DFT results

compound & space group & case & method & result \\
\hline
Zr$_2$MnTlF$_{11}$ & C2/m & - & PBE+U & cell volume per atom 16.9 Å^3/atom \\
Cd$_3$SeTe$_2$ & I$\bar{4}$m2 & -1.6% equibiaxial strain in (001) & bond-order (force field) & strain energy 2.692 meV atom⁻¹; mean in-plane stress σ$_∥$ (positive = tensile) -0.834 GPa \\